Calculated properties

* PdSi<sub>7</sub>O<sub>16</sub> (P1, triclinic), middle impurity pair: LDA net spin moment of the cell 2 μB, largest spin moment on one atom 0.716 μB
* AlB<sub>3</sub>As<sub>4</sub>(11-20) slab (R3m, rhombohedral), 5.2 Å slab: PET-MAD-S 1.6 (machine-learned potential) surface energy 1.03 J/m2
* GaZn<sub>2</sub>CuY<sub>4</sub> (R-3m, rhombohedral): GGA-PBEsol (remark: without LO-TO splitting) highest zone-center phonon 168 cm-1
* ordered HfSTe<sub>0.75</sub>Se<sub>0.25</sub>, two-dimensional (2D) nanosheet: r²SCAN ionization potential 5.27 eV
* In<sub>8</sub>PoS<sub>7</sub>Se<sub>4</sub> (P1, triclinic), dopants far apart: r²SCAN calculated widest gap near the Fermi level 1.813 eV, calculated gap between filled and empty levels 1.813 eV
* CrLi<sub>2</sub>NaO<sub>4</sub> (I-42m, tetragonal): r²SCAN lattice constant a 4.937 Å, lattice constant c 7.356 Å
* NiNaAsO<sub>4</sub> (P-1, triclinic), neutral As vacancy, simulation box of 42 atoms: HSE06 mean outward shift of the defect site's first shell of neighbours -0.198 Å, largest shift of a host atom 1.685 Å
* ScYAsTe (Cm, monoclinic): rMS-RPBEl density of states within about 0.4 eV of the Fermi level 0.415 states/eV per atom
* FeOBr (iron oxybromide) (P2/c, monoclinic): HSE06 calculated widest gap near the Fermi level 2.706 eV, calculated gap between filled and empty levels 2.706 eV, largest spin moment on one atom 4.012 μB
* CaSnO<sub>3</sub> (calcium stannate) (Cmcm, orthorhombic), (110)-oriented surface, 6.0 Å slab: HSE06 surface energy 1.27 J/m2
* SrBaGeS<sub>4</sub> (P2<sub>1</sub>/m, monoclinic): M11 calculated band gap 8.09 eV
* Y<sub>3</sub>LaCa<sub>3</sub>Te<sub>8</sub> (R-3m, rhombohedral), neutral Ca vacancy, simulation box of 30 atoms: GGA-PBEsol density of states within about 0.4 eV of the Fermi level 0.253 states/eV per atom
* CdCu<sub>2</sub>SiS<sub>3</sub>Se(010) slab (Cm, monoclinic), 7.7 Å slab: HSE06 electron affinity 3.86 eV
* Sn<sub>2</sub>Te<sub>5</sub>(100) slab (C2/m, monoclinic), 5.8 Å slab: TM electron affinity 3.58 eV
* Cd3ZnSe2Te2 (Amm2), neutral Te-on-Zn antisite, 32-atom cell: r²SCAN net spin moment of the cell 2 μB, largest spin moment on one atom 0.666 μB
* GeSi<sub>2</sub> (Fmmm, orthorhombic), Ga on the Ge site (next to 2 Ge and 2 Si), sublattice concentration 1/12: r²SCAN substitution energy 0.34 eV